Simulation summary

| formula | symmetry | theory | result |
|---|---|---|---|
| hafnium germanate | P$\bar{4}$2$_{1}$m | DFT-r2SCAN | Θ$_{D}$ (elastic) 588.8 K |
| Ca$_{3}$H$_{2}$I$_{4}$ | I4/mmm | PET-MAD-S 1.6 (machine-learned potential) | volume 38.9 Å3/atom |
| Y2ScAlO6 | Fm-3m | PET-OMat-S (machine-learned potential) | volume 11.5 Å3/atom |
| AlLa$_{2}$Se$_{6}$Ti | P4/mmm | DFT-r2SCAN | calculated energy gap 0.00 eV |